RPBE run on tetragonal RhAuZn2(100) slab (P4/mmm, #123) finished: adsorption energy of C by RPBE = 2.10 eV, adsorption energy of CH3 by RPBE = 0.92 eV, adsorption energy of C less that of CH3 by RPBE = 1.18 eV
GGA-PBE run on tetragonal Ti2Rh(110) slab (I4/mmm, #139) finished: work function = 4.15 eV
GGA-PBE run on rock-salt ScSb(100) slab (Fm-3m, #225) finished: surface energy = 0.53 J/m2
r²SCAN run on orthorhombic BaAg(100) slab (Pnma, #62) finished: surface energy = 0.55 J/m2
r2SCAN+rVV10 run on rhombohedral CaUO4 (R-3m, #166) finished: density = 7.52 g/cm³, energy above competing phases = -144 meV/atom, cohesive energy = 6.79 eV/atom; vs experiment: density = 7.45 g/cm³
r2SCAN+rVV10 run on orthorhombic Th2PtSnGe2 (Imm2, #44) finished: density = 10.86 g/cm³, cohesive energy = 5.91 eV/atom, states at Fermi level = 0.25 per eV per atom
r2SCAN+rVV10 run on stannite Cu2ZnSiTe4 (I-42m), (001) surface, against: TiO2 finished: ionisation energy by the slab's functional = 4.46 eV, electron affinity by the slab's functional = 3.96 eV
GGA-PBE run on B2 NiBe(110) slab, no spin finished: work function = 5.14 eV